the reaction AlCl* + H* → Al* + HCl* on Al/Co-terminated CoAl(110) by rev-vdW-DF2 (remark: this method missed its lab check; no saddle was found on the path; the top lies below the separated reactants or products) => energy of the proposed path's top above the separately adsorbed reactants 2.46 eV
surface reaction MoBr(ads) + H(ads) → Mo(ads) + HBr(ads) on Mo(321) by optB88-vdW//rev-vdW-DF2 (remark: the same calculation in rev-vdW-DF2 missed its lab check; no saddle, and the path may rise further; the top lies below the separated reactants or products) => energy of the proposed path's top above the separately adsorbed reactants 1.95 eV
reaction Ni(tmeda)Cl2* + SiH3* → Ni(tmeda)Cl* + SiH3Cl* on Ni/Si-terminated NiSi(111), tmeda: tetramethylethylenediamine by r2SCAN+rVV10//rev-vdW-DF2 (remark: the same calculation in rev-vdW-DF2 missed its lab check; no saddle, as the path falls straight to the products; further bonds break past the saddle) => energy of the proposed path's top above the separately adsorbed reactants 0.99 eV
TiI4* + H* → TiI3* + HI* on the Si-terminated TiSi(210) surface (b < c < a) by RPBE//rev-vdW-DF2 (remark: probably too high; no saddle, and the path may rise further) => energy of the proposed path's top above the separately adsorbed reactants 1.69 eV
the reaction Al(C2H5)3* + TaCl5* → Al(C2H5)3Cl* + TaCl4* on Al-terminated Al3Ta(110) by rev-vdW-DF2 (remark: this method missed its lab check; the program warned about an electronic state; close to its periodic image, so may depend on the cell's size; a lower path, on which other bonds change too, may exist; a much lower path may exist; no saddle was found on the path; further bonds break past the saddle) => energy of the proposed path's top above the separately adsorbed reactants 1.60 eV
surface reaction ScI3(ads) + H(ads) → ScI2(ads) + HI(ads) on Al/Sc-terminated Al3Sc(111) by optB88-vdW//rev-vdW-DF2 (remark: the same calculation in rev-vdW-DF2 missed its lab check; no saddle, and the path may rise further; the top lies below the separated reactants or products) => energy of the proposed path's top above the separately adsorbed reactants 2.34 eV
Langmuir–Hinshelwood step IrCl(CO)3* + Zn(C2H5)* → Zn(C2H5)Cl* + Ir(CO)3* on Ir(111) by optB88-vdW//rev-vdW-DF2 (remark: the same calculation in rev-vdW-DF2 missed its lab check; no saddle, and the path may rise further) => energy of the proposed path's top above the separately adsorbed reactants 0.00 eV
elementary step *HCl + *O → *OH + *Cl on the Si-terminated (011) surface of PtSi (lattice parameters b < a < c) by r2SCAN+rVV10//rev-vdW-DF2 (remark: the same calculation in rev-vdW-DF2 missed its lab check; the surface itself rearranges; no saddle, as the path falls straight to the products; the top lies below the separated reactants or products) => energy of the proposed path's top above the separately adsorbed reactants -0.31 eV
reaction SiH4* + Cl* → SiH3* + HCl* on Sc/Si-terminated ScSi(010) (axes c < a < b) by RPBE//rev-vdW-DF2 (remark: the program warned about an electronic state; freeing the products takes more than this barrier; probably too high; no saddle, and the path may rise further; a reactant or product has no intact minimum) => energy of the proposed path's top above the separately adsorbed reactants 2.58 eV
elementary step NH3* + O* ⟶ NH2* + OH* on O-precovered Ru(0001) at 7.9 O per nm², 1.02 nm² surface supercell by rev-vdW-DF2 (remark: this method missed its lab check on clean surfaces' barriers; a lower minimum lies just before the saddle; no saddle was found on the path) => energy of the proposed path's top above the separately adsorbed reactants 1.16 eV
the reaction AlF* + H* → Al* + HF* on Al/Ni-terminated NiAl(110) by RPBE//rev-vdW-DF2 (remark: no saddle was found on the path; the top lies below the separated reactants or products) => energy of the proposed path's top above the separately adsorbed reactants 2.24 eV
SiI* + H* → Si* + HI* on IrSi(011) (Si termination, cell with b < a < c) by RPBE//rev-vdW-DF2 (remark: an adsorbate has partly split; no saddle, and the path may rise further; the top lies below the separated reactants or products) => energy of the proposed path's top above the separately adsorbed reactants 1.10 eV
reaction TaH* + H* → Ta* + H2* on N-terminated ε-TaN(10-11) by optB88-vdW//rev-vdW-DF2 (remark: the same calculation in rev-vdW-DF2 missed its lab check; probably too high; no saddle, and the path may rise further; a reactant or product has no intact minimum) => energy of the proposed path's top above the separately adsorbed reactants 2.03 eV
reaction iPr-amd* + HI* → HiPr-amd* + I* on Cu(111), HiPr-amd: N,N'-diisopropylacetamidine, iPr-amd: N,N'-diisopropylacetamidinate by optB88-vdW//rev-vdW-DF2 (remark: the same calculation in rev-vdW-DF2 missed its lab check; probably too high; no saddle, as the path falls straight to the products; the top lies below the separated reactants or products) => energy of the proposed path's top above the separately adsorbed reactants -0.05 eV
surface reaction RuCl2(CO)3* + AlCl2* ⟶ RuCl(CO)3* + AlCl3* on the Al-terminated RuAl(100) slab by optB88-vdW//rev-vdW-DF2 (remark: the same calculation in rev-vdW-DF2 missed its lab check; no saddle, as the path falls straight to the products) => energy of the proposed path's top above the separately adsorbed reactants 0.07 eV